Calculations on the (001) SnMgSr surface (Pnma, No. 62) (film thickness 13.1 Å) with TM yield an IP of 2.39 eV. Calculations on the (110) ordered Ba<sub>0.25</sub>Ca<sub>0.75</sub>Se surface (P4/mmm, No. 123) (film thickness 15.3 Å) with HSE06 yield an IP of 4.91 eV. Calculations on a 2D sheet of Mo<sub>3</sub>Nb<sub>2</sub>S<sub>7</sub>Se<sub>3</sub> with MS-PBEl (remark: doubtful) yield an IP of 5.91 eV. Calculations on the (11-20) Ge<sub>3</sub>SeTe<sub>2</sub> surface (P3m1, No. 156) (film thickness 4.1 Å) with r2SCAN yield an IP of 5.05 eV. With PBEsol, we obtain for the (11-20) SnCa<sub>2</sub>Te<sub>3</sub> surface (P-3m1, No. 164) (film thickness 4.5 Å) an IP of 4.84 eV. Calculations on a slab cut parallel to the (010) plane of BiNa<sub>2</sub>Fr (approximately 8 Å thick, indexed in the unit cell of the ordered structure) with TASK yield an IP of 2.31 eV. Calculations on the (100) Cd<sub>5</sub>OS<sub>4</sub> surface (I-4m2, No. 119) (film thickness 6.1 Å) with r²SCAN+D3(BJ) (remark: doubtful: the cells may differ in a second way, such as a distortion that only some of them made, so their differences needn't come from the stated change) yield an IP of 5.75 eV. With r2SCAN, we obtain for the (010) ordered NaCl<sub>0.8</sub>Br<sub>0.2</sub> surface (C2/m, No. 12) (film thickness 6.0 Å) an IP of 6.20 eV. With HSE12s, we obtain for the (100) scheelite-type cesium pertechnetate surface (film thickness 9.0 Å) an IP of 8.65 eV. Calculations on the (001) LiKO surface (Cmce, No. 64) (film thickness 12.8 Å) with r²SCAN+D4 yield an IP of 4.31 eV. Calculations on a 2D sheet of Nb<sub>3</sub>TeCl<sub>7</sub> (P-3m1, No. 164) (2-layer) with rVV10 yield an IP of 5.36 eV. With HSE12s, we obtain for the (010) ZrIn<sub>2</sub>F<sub>6</sub> surface (C2/m, No. 12) (film thickness 11.6 Å) an IP of 6.96 eV. With HSE06, we obtain for the (010) Si<sub>2</sub>GeN<sub>4</sub> surface (P2<sub>1</sub>/m, No. 11) (film thickness 7.4 Å) an IP of 6.60 eV. With r²SCAN+SOC, we obtain for the (010) CuBSSe surface (Cc, No. 9) (film thickness 14.4 Å) an IP of 5.28 eV. Calculations on a slab cut parallel to the (100) plane of GaInYN<sub>3</sub> (around 11 Å in thickness, indices relative to the ordered structure's axes, outermost N exchanged for Sb) with HSE06 yield an IP of 4.47 eV. With LDA, we obtain for a sheet of YHBrI (R3m) (3 layers) (remark: doubtful) an IP of 6.53 eV.